Computed values

compound & symmetry & system & method & remark & formation energy [eV/atom] \\
\hline
europium nickel antimonide EuNi4Sb2 & R-3m & - & HSE06 & doubtful: it includes the strain energy of another functional's geometry & -0.4 \\
Ag2ZnSiS2Te2 & C2 & - & WC & doubtful: it includes the strain energy of another functional's geometry & -0.3 \\
intermetallic Ti2RuNiBi2 & I-42d & - & PBEsol & - & -0.3 \\
magnesium vanadium iodide MgVI4 & P2/m & - & PET-OMat-S+D3(BJ) (machine-learned potential) & - & -1.0 \\
intermetallic Cr2Ir3 & I4/mmm & - & SevenNet-l3i5 (machine-learned potential) & - & -0.2 \\
Ca2AlNbO6 & Fm-3m & - & HSE06 & - & -3.1 \\
CuPTe3 & Cmc2_1 & - & LDA & - & 0.1 \\
manganese iridium oxide Mn2IrO4 & Imma & 46% unlike-species pairs, Imma ordering & r2SCAN & not the ground state & -1.4 \\